Computed values

barium lead titanium oxide (BaPbTi2O6) (Imm2) by DFT-PBE => average distance from Pb to its 12 nearest neighbors 2.887 Å